{"formula": "uncharged 180° domain wall in a CuInP2S6-type monolayer of CuYP2S6", "case": "started between two rows of mobile ions, two walls per 4 cells", "xc": "DFT-LDA", "remark": "not checked against measurements; the wall may be at a saddle, and functionals differ widely", "wall energy (negative if stripes are preferred) [meV/Å]": -27.84, "wall width (from the steepest gradient between rows) [Å]": 5.2, "peak polar displacement between the walls as a share of the uniform layer's": 1.03}
{"formula": "uncharged 180° domain wall in an NbOI2-type monolayer of NbOClBr (Cl and Br on alternate bridges, with the metals paired across Cl)", "case": "started between two pairs of chains, two walls per 4 cells", "xc": "r²SCAN+rVV10", "remark": "not checked against measurements; the wall may be at a saddle, and functionals differ widely", "wall energy (negative if stripes are preferred) [meV/Å]": 0.18, "wall width (from the steepest gradient between rows) [Å]": 4.0, "peak polar displacement between the walls as a share of the uniform layer's": 1}
{"formula": "an uncharged 180° domain wall in an SnS-type monolayer of SiSe", "case": "started between two rows, two walls per 10 cells", "xc": "r²SCAN+rVV10", "remark": "not checked against measurements; the wall may be at a saddle, and functionals differ widely", "wall energy (negative if stripes are preferred) [meV/Å]": 203.76, "wall width (from the steepest gradient between rows) [Å]": 4.5, "peak polar displacement between the walls as a share of the uniform layer's": 1.02}